| crystal | symmetry | case | method | net spin moment [μB/atom] |
|---|---|---|---|---|
| rhombohedral chromium aluminum carbide (Cr<sub>2</sub>AlC) | R-3m | (11-20) surface plane, 4.2-Å-thick slab | HSE | 1.4 |
| tetragonal MnReIr<sub>8</sub> | P4/m | - | GGA-PBEsol | 0.2 |